{"formula": "GeS", "sg": "R3m", "case": "+1.5% biaxial strain in the (0001) plane, other dimensions held", "xc": "PET-OMat-S (machine-learned potential)", "energy relative to the unstrained structure [meV per atom]": 3.465, "avg. in-plane stress (+ = tension) [GPa]": 1.654}
{"formula": "hexagonal zirconium monosilicide", "sg": "P6_3/mmc, hexagonal", "case": "+0.8% (0001) biaxial strain", "xc": "PET-OMat-S (machine-learned potential)", "energy relative to the unstrained structure [meV per atom]": 1.333, "avg. in-plane stress (+ = tension) [GPa]": 1.302}
{"formula": "cubic cesium lead fluoride", "sg": "Pm-3m, cubic", "case": "under uniaxial strain of -0.5% in the [111] direction", "xc": "MACE-MPA-0 (machine-learned potential)", "energy relative to the unstrained structure [meV per atom]": 0.056, "uniaxial tensile stress (negative in compression) [GPa]": -0.154}
{"formula": "Mg2CdZn3O6", "sg": "Cm", "case": "-2.25% uniaxial strain along [001]", "xc": "DFT-r2SCAN", "energy relative to the unstrained structure [meV per atom]": 2.034, "uniaxial tensile stress (negative in compression) [GPa]": -2.255}
{"formula": "monoclinic AlB5N6", "sg": "Cm, monoclinic", "case": "+0.8% (001) biaxial strain", "xc": "GFN1-xTB (tight binding)", "energy relative to the unstrained structure [meV per atom]": 1.952, "avg. in-plane stress (+ = tension) [GPa]": 5.770}
{"formula": "rhombohedral KH3F4", "sg": "R-3c, rhombohedral", "case": "uniaxial strain ∥ [1-100]: +4.5%, transverse dimensions constant", "xc": "DFT (LDA)", "remark": "doubtful: it relaxed to a cell whose proportions differ from the given one's by over 8%", "energy relative to the unstrained structure [meV per atom]": 4.589, "uniaxial tensile stress (negative in compression) [GPa]": 3.083}
{"formula": "beta-quartz silica", "case": "uniaxial strain ∥ [11-20]: +1%, transverse dimensions constant", "xc": "Tersoff (force field)", "energy relative to the unstrained structure [meV per atom]": 0.679, "uniaxial tensile stress (negative in compression) [GPa]": 1.526}
{"formula": "rhombohedral Cu3Zn2", "sg": "R-3m, rhombohedral", "case": "+3% (0001) biaxial strain", "xc": "PET-OMAD-S (machine-learned potential)", "energy relative to the unstrained structure [meV per atom]": 12.82, "avg. in-plane stress (+ = tension) [GPa]": 5.064}
{"formula": "wurtzite cadmium telluride", "sg": "P6_3mc, hexagonal", "case": "-0.8% (0001) biaxial strain", "xc": "DFT-PBEsol", "energy relative to the unstrained structure [meV per atom]": 1.147, "avg. in-plane stress (+ = tension) [GPa]": -0.607}
{"formula": "trigonal InGa3Se2S2", "sg": "P3m1, trigonal", "case": "-2.25% (0001) biaxial strain", "xc": "optB88-vdW", "energy relative to the unstrained structure [meV per atom]": 8.546, "avg. in-plane stress (+ = tension) [GPa]": -2.473}
{"formula": "HfTiGe2", "sg": "Pmma", "case": "+1% biaxial strain in the (001) plane", "xc": "PET-OMAD-S (machine-learned potential)", "energy relative to the unstrained structure [meV per atom]": 2.354, "avg. in-plane stress (+ = tension) [GPa]": 2.224}
{"formula": "hexagonal Ge3Si", "sg": "P-6m2, hexagonal", "case": "under uniaxial strain of -2% in the [0001] direction", "xc": "DFT-PBEsol", "energy relative to the unstrained structure [meV per atom]": 4.472, "uniaxial tensile stress (negative in compression) [GPa]": -3.234}
{"formula": "trigonal Hf2MoCN2", "sg": "P3m1, trigonal", "case": "-1.5% (0001) biaxial strain", "xc": "PET-OMat-S (machine-learned potential)", "energy relative to the unstrained structure [meV per atom]": 6.947, "avg. in-plane stress (+ = tension) [GPa]": -6.264}
{"formula": "Cd3ZnS3Se", "sg": "R3m", "case": "+2.4% biaxial strain in the (10-10) plane, other dimensions held", "xc": "PET-OMat-S+D3(BJ) (machine-learned potential)", "energy relative to the unstrained structure [meV per atom]": 11.44, "avg. in-plane stress (+ = tension) [GPa]": 2.946}
{"formula": "orthorhombic AgCuO4", "sg": "Imma, orthorhombic", "case": "under uniaxial strain of -2% in the [010] direction", "xc": "MACE-MPA-0 (machine-learned potential)", "energy relative to the unstrained structure [meV per atom]": 1.126, "uniaxial tensile stress (negative in compression) [GPa]": -1.241}
{"formula": "GaSe", "case": "sheet, -0.8% biaxial strain in its plane", "xc": "MACE-MPA-0 (machine-learned potential)", "energy relative to the unstrained structure [meV per atom]": 1.147, "mean in-plane 2D stress (positive = tensile) [N/m]": -0.741}
{"formula": "tetragonal ZrNbN2", "sg": "P4/mmm, tetragonal", "case": "under uniaxial strain of -2% in the [110] direction", "xc": "PET-OMat-S (machine-learned potential)", "energy relative to the unstrained structure [meV per atom]": 7.438, "uniaxial tensile stress (negative in compression) [GPa]": -10.68}
{"formula": "tetragonal MgZn5O6", "sg": "P-4m2, tetragonal", "case": "under uniaxial strain of +0.75% in the [100] direction", "xc": "rigid-ion Morse (force field)", "energy relative to the unstrained structure [meV per atom]": 0.198, "uniaxial tensile stress (negative in compression) [GPa]": 0.708}
{"formula": "trigonal InGa3Al2As6", "sg": "P3m1, trigonal", "case": "(11-20) biaxial strain, ε_∥ = +1%, ε_⊥ = 0", "xc": "PET-OMAD-S (machine-learned potential)", "energy relative to the unstrained structure [meV per atom]": 2.175, "avg. in-plane stress (+ = tension) [GPa]": 1.443}
{"formula": "orthorhombic silicon diselenide", "case": "+0.5% (100) biaxial strain", "xc": "SevenNet-0+D3(BJ) (machine-learned potential)", "remark": "doubtful: it relaxed to a cell whose proportions differ from the given one's by over 8%", "energy relative to the unstrained structure [meV per atom]": 0.161, "avg. in-plane stress (+ = tension) [GPa]": 0.190}
{"formula": "tetragonal barium titanate", "case": "(100) biaxial strain, ε_∥ = +3%, ε_⊥ = 0", "xc": "SevenNet-0 (machine-learned potential)", "energy relative to the unstrained structure [meV per atom]": 16.40, "avg. in-plane stress (+ = tension) [GPa]": 5.889}
{"formula": "tetragonal HfZrTi2O8", "sg": "P422, tetragonal", "case": "under uniaxial strain of -3% in the [110] direction", "xc": "MACE-MPA-0 (machine-learned potential)", "energy relative to the unstrained structure [meV per atom]": 4.047, "uniaxial tensile stress (negative in compression) [GPa]": -4.098}
{"formula": "trigonal Mg4As2O9", "sg": "P-3c1, trigonal", "case": "-2.4% (0001) biaxial strain", "xc": "PET-OMAD-S (machine-learned potential)", "energy relative to the unstrained structure [meV per atom]": 13.74, "avg. in-plane stress (+ = tension) [GPa]": -9.353}
{"formula": "trigonal CdZn2S3", "sg": "P3m1, trigonal", "case": "-1.2% (0001) biaxial strain", "xc": "DFT (LDA)", "energy relative to the unstrained structure [meV per atom]": 2.600, "avg. in-plane stress (+ = tension) [GPa]": -1.698}
{"formula": "rhombohedral gallium(II) sulfide", "sg": "R-3m, rhombohedral", "case": "under uniaxial strain of -3% in the [1-100] direction", "xc": "DFT (LDA)", "energy relative to the unstrained structure [meV per atom]": 6.335, "uniaxial tensile stress (negative in compression) [GPa]": -3.263}
{"formula": "rhombohedral GaAlO3", "sg": "R3c, rhombohedral", "case": "-3% (0001) biaxial strain", "xc": "PET-OMat-S (machine-learned potential)", "energy relative to the unstrained structure [meV per atom]": 26.67, "avg. in-plane stress (+ = tension) [GPa]": -15.91}
{"formula": "monoclinic NbMoS3", "sg": "P2_1/m, monoclinic", "case": "strained +0.75% in shear between [001] and [010]", "xc": "PET-OMAD-S (machine-learned potential)", "energy relative to the unstrained structure [meV per atom]": 0.121, "τ_shear [GPa]": 0.343}
{"formula": "orthorhombic Pt2AgZn", "sg": "Pmmm, orthorhombic", "case": "+2% (100) biaxial strain", "xc": "DFT-PBEsol", "remark": "doubtful", "energy relative to the unstrained structure [meV per atom]": 10.39}
{"formula": "orthorhombic TaNb3P4", "sg": "Pmm2, orthorhombic", "case": "+2.4% (010) biaxial strain", "xc": "MACE-MPA-0 (machine-learned potential)", "energy relative to the unstrained structure [meV per atom]": 19.14, "avg. in-plane stress (+ = tension) [GPa]": 7.837}
{"formula": "rhombohedral PtNiCu3", "sg": "R3m, rhombohedral", "case": "+3% (0001) biaxial strain", "xc": "EAM (force field)", "energy relative to the unstrained structure [meV per atom]": 15.01, "avg. in-plane stress (+ = tension) [GPa]": 6.066}
{"formula": "Si3Ge3N8", "sg": "Pm", "case": "-0.75% biaxial strain in the (001) plane", "xc": "DFT-PBE", "remark": "doubtful: it includes the strain energy of another functional's geometry", "energy relative to the unstrained structure [meV per atom]": 5.232}
{"formula": "orthorhombic Sr2HfTiO6", "sg": "Amm2, orthorhombic", "case": "under uniaxial strain of -3% in the [010] direction", "xc": "SevenNet-0 (machine-learned potential)", "energy relative to the unstrained structure [meV per atom]": 8.271, "uniaxial tensile stress (negative in compression) [GPa]": -6.619}